formula; symmetry; system; theory; remark; highest zone-center phonon [cm⁻¹]
ordered GaTe0.5S0.5; P-3m1, trigonal; +6.75% shear deformation between [1-100] and [0001]; PET-OMat-S+D3(BJ) (machine-learned potential); without LO-TO splitting; 303